First-principles data

thermal ALD cycle MoOCl3/purge/NH3/purge/H2/purge for Mo growth on Mo(110), doses: 10 Pa for 2 s then 100 Pa for 10 s then 100 Pa for 10 s, with 5 s purges
functional: a mean-field microkinetic model on RPBE//rev-vdW-DF2 (worse than guessing on published processes)
remark: this model missed its lab check; saturation is unsure, as dense layers rebuild the surface; etching; that may be false, as this functional puts deposition too far uphill; etching may be this functional's error
net Mo growth per cycle at 400 °C: -1.5 atoms/nm²

thermally activated (plasma-free) ALD of MoSi2 on tetragonal MoSi2(112) with Si termination, exposures in the order MoF6, SiH4, H2, doses: 10 Pa for 2 s then 100 Pa for 10 s then 100 Pa for 10 s, with 5 s purges
functional: a mean-field microkinetic model on r2SCAN+rVV10//rev-vdW-DF2 (worse than guessing on published processes)
remark: this model missed its lab check; some by-products' volatility is assumed; saturation is unsure, as dense layers rebuild the surface; self-limited growth, off the film's composition; not yet steady
net Mo growth per cycle at 200 °C: 0.25 atoms/nm²
net Si growth per cycle at 200 °C: 0.032 atoms/nm²

thermal ALD of Mo3Si on Si-terminated Mo3Si(110) from Mo(C6H6)2, then Si3H8, doses: 10 Pa for 2 s then 100 Pa for 10 s, with 5 s purges
functional: a mean-field microkinetic model on r2SCAN+rVV10//rev-vdW-DF2 (worse than guessing on published processes)
remark: this model missed its lab check; the model has no sink for the precursor's carbon, so any that stays limits growth; no growth of Mo3Si, with solid SiC favoured; that may be false, as this functional puts deposition too far uphill
net Mo growth per cycle at 300 °C: 0.00 atoms/nm²
net Si growth per cycle at 300 °C: 0.00 atoms/nm²